Computed values

rev-vdW-DF2 run on gaseous Zr2(C8H20N2Si)4 (C8H20N2Si has SMILES CC(C)[N-][Si](C)(C)[N-]C(C)C), from the solid, SG P21/c, 4 formula units in the primitive cell finished: μ = 0.07 D, average Zr–N bond length = 2.202 Å, average Zr-Zr separation across bridges = 3.550 Å
ωB97M-V without VV10//ωB97X-D3(BJ) run on gaseous LaCp2(SiH3), name: bis(cyclopentadienyl)(silyl)lanthanum finished: dipole moment μ = 6.06 D
rev-vdW-DF2 run on gaseous Gd(C11H21Si2)3 (C11H21Si2 has SMILES C[Si](C)(C)c1cc[c-]([Si](C)(C)C)c1), from the P21/c structure with 4 formula units per primitive unit cell, hypothetical, modelled on the Y analogue's crystal packing finished: μ = 0.04 D, average Gd–C bond length = 2.728 Å
ωB97X-D3(BJ) run on gaseous Ru(acac)(OOH)(CO)2, acac: acetylacetonate finished: μ = 4.86 D
ωB97X-D3(BJ) run on gaseous Ta((CH3)3CN)(N(CH3)2)2(CH3) finished: μ = 1.93 D
ωB97X-D3(BJ) run on gaseous WO(CH3O)3F finished: μ = 2.22 D
ωB97X-D3(BJ) run on gaseous MoO(Si(CH3)3(O))Br2Cl finished: μ = 4.77 D
rev-vdW-DF2 run on gaseous Zr(C11H19O4)2(NMe2)2 (C11H19O4 has SMILES CC(C)(C)OC(=O)C=C([O-])OC(C)(C)C), from the P-1 structure with 4 formula units per primitive unit cell, hypothetical, modelled on the Ti analogue's crystal packing finished: μ = 0.62 D, average Zr–O bond length = 2.175 Å, average Zr–N bond length = 2.081 Å